orthorhombic Si2Se (Cmcm), electron carriers | r2SCAN + SOC (remark: The undoped crystal's own electrons and holes change the coefficient by 10 μV/K or more up to 10¹⁹ per cm³ at 300 K, up to 10¹⁹ at 600 K and up to 10²⁰ at 900 K, and the second set's often at heavier doping and lower temperature too. Those values hang on the gap, and on giving electrons and holes the same relaxation time. r2SCAN usually makes a gap too narrow. HSE06 gives these bands a gap of 0.50 eV) | Seebeck coefficient (1e+18 cm⁻³ doping, 600 K) -26 μV K⁻¹ | Seebeck coefficient (1e+19 cm⁻³ doping, 600 K) -73 μV K⁻¹ | Seebeck coefficient (1e+20 cm⁻³ doping, 600 K) -122 μV K⁻¹
triclinic YPSe2S2 (P-1) | r2SCAN + SOC | thermopower S (undoped, T = 900 K) -402 μV K⁻¹
monoclinic Rb2Ca2Si3O9 (Pc) | DFT-r2SCAN | Raman shift Δν̃ of the most intense peak 653 cm^-1 | percent area of the most intense Raman band 10 | scattering efficiency of the most intense Raman band 7.0 ×10⁻⁹ per cm per sr | spectrally integrated Raman efficiency (all bands) 72 ×10⁻⁹ per cm per sr | isotropic average of the electronic dielectric tensor 2.49
hexagonal Sc2InN (P6_3/mmc) | DFT-r2SCAN | dimensionless electron–phonon coupling (EPC) strength λ 0.34 | proportion of the total e-ph coupling strength λ carried by the three lowest-lying branches 22 % | superconducting transition temperature 0.00 K | Tc^aniso 0.22 K | γ (with electron-phonon mass enhancement) 6.9 mJ/(K² mol of formula units) | spin-summed density of states at the Fermi energy 0.55 per eV per atom